First-principles data

Calculations on rock-salt SrTe [Fm-3m] (+1.2% uniaxial strain along [001]) with SevenNet-0 (machine-learned potential) yield a volume of 38.4 Å³/atom.
Calculations on Gd12Fe6Sn [Im-3] with PBE+U yield a volume of 25.5 Å³/atom.
Calculations on Al₃NP₂ [P3m1] with SevenNet-l3i5+D3(BJ) (machine-learned potential) yield a volume of 16.2 Å³/atom.
With GGA-PBEsol, we obtain for Ca2SrTi3O9 [Amm2] a volume of 11.6 Å³/atom.